Computed values

the first transition state in the aqueous cleavage of the Si-Si bond of SiH2-Si on an edge of a ten-atom cage cut from silicon and capped with H, as on a (100) face (a cluster model of silicon) by HF2⁻ with NH4⁺, 3 further explicit waters, etchant at 1 mol/L, its parts already together, associative path; at this point: Si-F forms and 2 H transfers / B3LYP-D4/C-PCM / length of the Si–Si bond to the leaving group 2.429 Å / modulus of the imaginary frequency ω$_i$ 159 cm^-1 / d(Si–F) of the forming bond 2.120 Å / angle between the forming bond and the leaving-group bond 173 °
second transition state in the aqueous oxidation of the Si-Si bond of SiH(SiH$_3$)$_2$-SiH$_3$ (a cluster model of silicon) by H$_2$O$_2$, 6 further explicit waters, etchant at 1 mol/L, multistep oxidation; at this point: Si-O forms, Si-Si breaks, O-O breaks and H transfer / B3LYP-D4/C-PCM / length of the Si–Si bond to the leaving group 2.471 Å / modulus of the imaginary frequency ω$_i$ 531 cm^-1 / d(Si–O) of the forming bond 2.559 Å / angle between the forming bond and the leaving-group bond 42 °